Calculated properties

low-density non-crystalline InGaZnO$_{4}$ (mass density 5.24 g/cm³), Zn atom (bonded to 4 O at 1.90 to 2.06 Å), no defects, quench #5
functional: HSE06 on r2SCAN geometries
remark: such values missed their lab check; a learned potential made the glass
C_Q(⁶⁷Zn): -24.3 MHz